Simulation summary

1. triclinic Zn₈SSe₇ (P1, No. 1), neutral Se vacancy (site 1 of 5), 32-atom simulation cell, with respect to the elemental phases: DFT-r2SCAN formation energy 3.87 eV
2. monoclinic MgCd₅Te₆(010) surface (Cm, No. 8), 20.6-Å-thick slab: BLYP calculated band gap 1.31 eV
3. rhombohedral KVS₂O₈ (R-3, No. 148): DFT-HSE06 (remark: doubtful) calculated widest gap near the Fermi level 3.340 eV
4. tetragonal YScZn₆ (P4/mmm, No. 123), neutral antisite Y on the Sc sublattice, 32-atom simulation cell, with respect to the elemental phases: DFT-HSE06 (remark: doubtful: it includes the strain energy of another functional's geometry) formation energy 0.04 eV
5. cubic TiWMoAl (F-43m, No. 216), neutral Al vacancy, 32-atom simulation cell, with respect to the elemental phases: PET-OMat-S (machine-learned potential) formation energy 2.19 eV
6. monoclinic Zr₂CoGa(100) surface (P2₁/m, No. 11), 10.2-Å-thick slab: DFT-r2SCAN mean distance to the nearest neighbour 2.571 Å, distance between the film's outermost nuclei 7.821 Å, shortest distance between two atoms 2.526 Å
7. In2Al5AsSb6 (Imm2), neutral As-on-In antisite (next to 2 As and 2 Sb), 28-atom cell, from the pure elements: DFT-PBEsol formation energy 1.38 eV
8. tetragonal Ir₈Cu(110) surface (I4/mmm, No. 139), 11.4-Å-thick slab: DFT-HSE06 calculated band gap 0.00 eV
9. Ba2Au3Zn4Sn (P-4m2), neutral C interstitial, 30-atom cell: DFT-HSE06 density of states within about 0.4 eV of the Fermi level 0.353 states/eV per atom
10. monoclinic HfTa₂Se₆ (C2/m, No. 12): HSE06+D3(BJ) density of states within about 0.2 eV of the Fermi level 0.400 states/eV per atom
11. Ta₃Al, (010) slab, thickness t ≈ 10 Å (ordered-cell indices): TM density of states within about 0.2 eV of the Fermi level 0.888 states/eV per atom
12. L12 TiPt₃, Hf substituting for Pt, 1 in every 24 substituted: DFT-r2SCAN (remark: doubtful) density of states within about 0.4 eV of the Fermi level 0.615 states/eV per atom
13. cubic triiron aluminide (Fm-3m, No. 225), neutral O interstitial, 32-atom simulation cell, Al-rich chemical potentials: BEEF-vdW (remark: doubtful: it includes the strain energy of another functional's geometry) formation energy -0.88 eV
14. hexagonal YCuIn(10-10) surface (P-62m, No. 189), 12.9-Å-thick slab: HISS work function 3.37 eV
15. trigonal PtAg₂(10-11) surface (P-3m1, No. 164), 4.6-Å-thick slab: DFT (LDA) work function 5.26 eV
16. In3Ga5Se4S4 (P1), Sb substituting for S (site 2 of 4), 1 in 8: HSE06+D3(BJ) calculated widest gap near the Fermi level 0.751 eV, calculated gap between filled and empty levels 0.000 eV
17. cubic NbMn (Pm-3m, No. 221): DFT-PBEsol volume 13.9 Å³/atom
18. hexagonal Y₃MnAl₃Si₂(10-10) surface (P-62m, No. 189), 5.9-Å-thick slab: HSE03 (remark: not the ground state) calculated band gap 0.00 eV
19. trigonal CoNi₂Cu₂ (P-3m1, No. 164), Mn substituting for Co, 1 in every 7 substituted: DFT-PBEsol substitution energy 0.01 eV
20. rhombohedral InNiO₃ (R3c, No. 161): mBEEF largest spin moment on one atom 1.002 μB
21. monoclinic GaAlSb₂ (Cm, No. 8): DFT (LDA) calculated band gap 0.48 eV
22. ZrTa3C4 (R-3m), neutral Zr vacancy, 32-atom cell, from the pure elements: DFT (LDA) (remark: doubtful: it includes the strain energy of another functional's geometry) formation energy 6.91 eV
23. tetragonal Ca₃LaPd₄ (P4/mmm, No. 123), Ba substituting for La, 1 in every 4 substituted: r2SCAN+SOC (remark: doubtful: it includes the strain energy of another functional's geometry) substitution energy 0.86 eV
24. hexagonal La₅Pb₃Se (P6₃/mcm, No. 193), neutral antisite Se on the Pb sublattice, 36-atom simulation cell: DFT-HSE06 density of states within about 0.4 eV of the Fermi level 0.590 states/eV per atom
25. tetragonal Ni₂CuAl(100) surface (I4/mmm, No. 139), 3.7-Å-thick slab: r2SCAN+rVV10 density of states within about 0.2 eV of the Fermi level 0.605 states/eV per atom
26. tetragonal W₄Mo (I4/m, No. 87), neutral W vacancy, 25-atom simulation cell: DFT-r2SCAN density of states within about 0.4 eV of the Fermi level 0.500 states/eV per atom
27. trigonal NaLi₂LaP₂(11-20) surface (P-3m1, No. 164), 6.4-Å-thick slab: DFT-HSE06 mean distance to the nearest neighbour 2.614 Å, distance between the film's outermost nuclei 4.852 Å, shortest distance between two atoms 2.466 Å
28. Mn4Co3Ni (I4/mmm), (100) surface, 4.0 Å film: DFT-PBEsol (remark: doubtful) spin polarisation near the Fermi level 45.58 %
29. monoclinic TiMnS₄ (P2/m, No. 10), two-dimensional structure, 2-layer: DFT-HSE06 (remark: doubtful: the gap is so narrow that the bands may be crossed or inverted) calculated band gap 0.12 eV
30. iron difluoride, (001) slab, with a thickness of about 10 Å: DFT-HSE06 (remark: not the ground state; doubtful: the result may owe much to the strain of another method's geometry) ionization energy 6.05 eV
31. monoclinic Pd₂GaS₃ (Cm, No. 8): rSCAN density of states within about 0.4 eV of the Fermi level 0.300 states/eV per atom
32. Si3Ge (Fmm2): DFT-r2SCAN highest zone-centre vibration of the computed cell 508.9 cm⁻¹, energy of mixing from Si and Ge in the I4/mmm structure 7.733 meV/atom